DFT results

When BaNi3(CO3)4 (R32) is calculated with r2SCAN+U, the electron DOS effective mass is 5.8 m₀, the conduction-band effective DOS at 300 K is 3.5e+20 cm^-3, the energy distance to the next-lowest conduction band with the same spin orientation is 0.15 eV, the effective mass of holes is 3.2 m₀, the m*$_{DOS}$,h is 3.1 m₀ and the VB effective density of states at 300 K is 1.4e+20 cm^-3. When zavaritskite (bismuth oxyfluoride) is calculated with r2SCAN meta-GGA, the electron DOS effective mass is 0.57 m₀, the conduction-band effective DOS at 300 K is 1.1e+19 cm^-3, the energy of the next conduction band above the lowest one is 0.96 eV, the effective mass of holes is 2.5 m₀, the m*$_{DOS}$,h is 5.2 m₀ and the VB effective density of states at 300 K is 3e+20 cm^-3. When sodium plutonium chloride (NaPuCl$_6$) (#162) is calculated with r2SCAN+rVV10, the electron DOS effective mass is 12 m₀, the conduction-band effective DOS at 300 K is 1.1e+21 cm^-3, the energy distance to the next-lowest conduction band with the same spin orientation is 0.24 eV, the effective mass of holes is 12 m₀, the m*$_{DOS}$,h is 9.7 m₀ and the VB effective density of states at 300 K is 7.6e+20 cm^-3. When sodium aluminum boride (NaAlB$_{14}$) (#74) is calculated with r2SCAN meta-GGA, the electron DOS effective mass is 0.99 m₀, the conduction-band effective DOS at 300 K is 2.5e+19 cm^-3, the energy of the next conduction band above the lowest one is 1.36 eV, the effective mass of holes is 0.84 m₀, the m*$_{DOS}$,h is 0.84 m₀ and the VB effective density of states at 300 K is 1.9e+19 cm^-3. When sodium copper fluoride (Na$_2$CuF$_4$) (#14) is calculated with r2SCAN meta-GGA, the electron DOS effective mass is 7.3 m₀, the conduction-band effective DOS at 300 K is 4.9e+20 cm^-3, the energy distance to the next-lowest conduction band with the same spin orientation is 0.00 eV, the energy separation to the opposite-spin conduction band minimum is 2.60 eV, the effective mass of holes is 11 m₀ and the m*$_{DOS}$,h is 9.5 m₀. We ran r2SCAN+U+rVV10 on Br$_2$Cl$_2$Mo (#12) and found that its electron DOS effective mass is 6.3 m₀, its conduction-band effective DOS at 300 K is 4e+20 cm^-3, its energy distance to the next-lowest conduction band with the same spin orientation is 0.07 eV, its effective mass of holes is 6.2 m₀, its m*$_{DOS}$,h is 7.4 m₀ and its VB effective density of states at 300 K is 5.1e+20 cm^-3. We ran r2SCAN+rVV10 on barium indium aluminum telluride (BaInAlTe$_4$) (#125) and found that its electron DOS effective mass is 0.27 m₀, its conduction-band effective DOS at 300 K is 3.6e+18 cm^-3, its energy of the next conduction band above the lowest one is 1.32 eV, its effective mass of holes is 0.91 m₀, its m*$_{DOS}$,h is 2.9 m₀ and its VB effective density of states at 300 K is 1.2e+20 cm^-3. When sodium gallium fluoride (NaGaF$_4$) (#60) is calculated with r2SCAN meta-GGA, the electron DOS effective mass is 0.58 m₀, the conduction-band effective DOS at 300 K is 1.1e+19 cm^-3, the energy of the next conduction band above the lowest one is 0.78 eV, the effective mass of holes is 5.5 m₀, the m*$_{DOS}$,h is 7.8 m₀ and the VB effective density of states at 300 K is 5.4e+20 cm^-3. When bismuth rhodium oxide (BiRhO$_3$) (#63) is calculated with r2SCAN meta-GGA, the electron DOS effective mass is 1.8 m₀, the conduction-band effective DOS at 300 K is 5.9e+19 cm^-3, the energy of the next conduction band above the lowest one is 0.14 eV, the effective mass of holes is 1.6 m₀, the m*$_{DOS}$,h is 2.9 m₀ and the VB effective density of states at 300 K is 1.3e+20 cm^-3. When C$_4$H$_2$N$_4$S$_4$ (#15) is calculated with r2SCAN+rVV10, the electron DOS effective mass is 7.9 m₀, the conduction-band effective DOS at 300 K is 5.5e+20 cm^-3, the energy of the next conduction band above the lowest one is 0.03 eV, the effective mass of holes is 8.8 m₀, the m*$_{DOS}$,h is 12 m₀ and the VB effective density of states at 300 K is 1e+21 cm^-3. We ran r2SCAN+U on silver iron molybdenum oxide (AgFe$_2$Mo$_3$O$_{12}$) (#2) and found that its electron DOS effective mass is 11 m₀, its conduction-band effective DOS at 300 K is 9.2e+20 cm^-3, its energy distance to the next-lowest conduction band with the same spin orientation is 0.00 eV, its effective mass of holes is 40 m₀, its m*$_{DOS}$,h is 10 m₀ and its VB effective density of states at 300 K is 8.5e+20 cm^-3. We ran r2SCAN meta-GGA on ErP5O14 (C2/c) and found that its electron DOS effective mass is 0.54 m₀, its conduction-band effective DOS at 300 K is 1e+19 cm^-3, its energy of the next conduction band above the lowest one is 0.62 eV, its effective mass of holes is 7.1 m₀, its m*$_{DOS}$,h is 5.2 m₀ and its VB effective density of states at 300 K is 2.9e+20 cm^-3. We ran r2SCAN+rVV10 on Cl$_6$CuHK$_2$ (#14) and found that its electron DOS effective mass is 1.6 m₀, its conduction-band effective DOS at 300 K is 5.2e+19 cm^-3, its energy of the next conduction band above the lowest one is 0.24 eV, its effective mass of holes is 7.6 m₀, its m*$_{DOS}$,h is 10 m₀ and its VB effective density of states at 300 K is 8.2e+20 cm^-3. We ran r2SCAN meta-GGA on BiCsO$_8$S$_2$ (#148) and found that its electron DOS effective mass is 1.1 m₀, its conduction-band effective DOS at 300 K is 2.9e+19 cm^-3, its energy of the next conduction band above the lowest one is 0.18 eV, its effective mass of holes is 10 m₀, its m*$_{DOS}$,h is 16 m₀ and its VB effective density of states at 300 K is 1.6e+21 cm^-3. When Br$_3$Cd$_2$Cl$_4$Cs$_3$ (#71) is calculated with r2SCAN+rVV10, the electron DOS effective mass is 0.56 m₀, the conduction-band effective DOS at 300 K is 1e+19 cm^-3, the energy of the next conduction band above the lowest one is 1.31 eV, the effective mass of holes is 2.3 m₀, the m*$_{DOS}$,h is 7.3 m₀ and the VB effective density of states at 300 K is 5e+20 cm^-3. We ran r2SCAN+rVV10 on KAtBr4 (I4/mcm) and found that its electron DOS effective mass is 2.0 m₀, its conduction-band effective DOS at 300 K is 7.3e+19 cm^-3, its energy of the next conduction band above the lowest one is 0.00 eV, its effective mass of holes is 11 m₀, its m*$_{DOS}$,h is 17 m₀ and its VB effective density of states at 300 K is 1.7e+21 cm^-3.